Cd substituting for Na in NaBa3BiO6 [R-3c] (1 in 4) was studied in r2SCAN+D3(BJ), where its calculated widest band gap in the vicinity of the Fermi level equals 2.199 eV and its calculated HOMO-LUMO energy gap ΔEHL equals 0.000 eV.
Within AM05, the P_As defect (site 2 of 3) in Al7As3Sb4 [No. 160] (on 1 of 12 sublattice sites) is found to have a calculated widest band gap in the vicinity of the Fermi level of 0.475 eV and a calculated HOMO-LUMO energy gap ΔEHL of 0.475 eV.